Within r2SCAN+U+rVV10, the La2NiHfO6(010) surface [P21/c] (against: Si) (remark: about 1.2 eV less on a face of like energy) is found to have a semilocal IP of 5.95 eV and a CBM depth below vacuum (semi-local functional) of 1.62 eV.

the MgSnO3(11-20) surface [R3c] (against: InP) was studied in DFT (r2SCAN), where its semilocal IP equals 8.30 eV and its CBM depth below vacuum (semi-local functional) equals 5.12 eV.

Within r2SCAN+rVV10, the Ga11N11HF(010) surface [Pmn21] is found to have a semilocal IP of 7.99 eV and a CBM depth below vacuum (semi-local functional) of 5.42 eV.

the Ag2WS4(001) surface [I-42m] (against: water) was studied in r2SCAN+rVV10, where its semilocal IP equals 5.85 eV and its CBM depth below vacuum (semi-local functional) equals 4.44 eV.